First-principles data

| compound | space group | theory | result |
|---|---|---|---|
| Pd₃Cu₇ intermetallic | C2/m, No. 12 | r2SCAN | plasma frequency 6.11 eV; rms Fermi velocity 7.65 ×10⁵ m/s; resistivity times mean free path 10.8 ×10⁻¹⁶ Ω m²; lowest plasma frequency 5.69 eV; highest plasma frequency 6.56 eV; resistivity times mean free path along best axis 9.34 ×10⁻¹⁶ Ω m² |
| C₇H₁₁NO₇ | P2₁, No. 4 | r2SCAN+rVV10 | shear modulus 8.3 GPa; Young's modulus 21.8 GPa; Poisson ratio 0.32; density 1.69 g/cm³; hydrostatic bulk modulus 17.9 GPa; universal anisotropy index 2.6 |
| CaLa₂Ag intermetallic | Immm, No. 71 | r2SCAN | interband ε2 (3 eV) 7.1; interband ε2 (5 eV) 3.4 |
| La₂Co₂Ge₂N | C2/m, No. 12 | r2SCAN | magnetic moment 0.34 μB/atom |
| barium erbium silver telluride (BaErAgTe₃) | Cmcm, No. 63 | r2SCAN+rVV10 | hole mass (along a) 0.24 m_e; hole mass (along c) 0.65 m_e; hole mass (along b) 0.77 m_e |
| Sr₂Zn₂Al intermetallic | Immm, No. 71 | r2SCAN | formation energy -0.26 eV/atom |
| KMgVO4 | R-3 | r2SCAN | hole mass (in the ab plane) 9.9 m_e; hole mass (along c) 16 m_e |
| titanium chromium silicide (Ti₃Cr₂Si₃) | P6₃/mcm, No. 193 | r2SCAN | nearest neighbours (Cr–Cr) 2.41 Å; nearest neighbours (Cr–Si) 2.51 Å; nearest neighbours (Ti–Si) 2.55 Å |
| lanthanum tin nitride (La₄Sn₂N) | I4/mmm, No. 139 | r2SCAN | shear modulus 30.5 GPa; Young's modulus 78.8 GPa; Poisson ratio 0.29; density 6.31 g/cm³; hydrostatic bulk modulus 62.9 GPa; universal anisotropy index 0.46 |
| gadolinium iridium silicide (GdIrSi₃) | I4mm, No. 107 | r2SCAN | calculated band gap with spin-orbit coupling 0.00 eV |
| InP₃O₉ | Cc, No. 9 | r2SCAN shifted to the HSE06 gap | onset of direct absorption at 1 per μm 7.02 eV; calculated onset above band gap 0.40 eV; onset of direct absorption at 10 per μm 7.89 eV; direct absorption at 589 nm 0.00 per μm; efficiency of an ideal solar cell 0.5 μm thick by direct absorption 0.0 % |
| calcium vanadium oxide (CaVO₂) | R-3m, No. 166 | r2SCAN+U | electron density of states mass 3.2 m_e; effective density of conduction states at 300 K 1.4e+20 per cm³; distance to the next conduction band of its spin 0.07 eV; hole mass 11 m_e; hole density of states mass 19 m_e; effective density of valence states at 300 K 2e+21 per cm³ |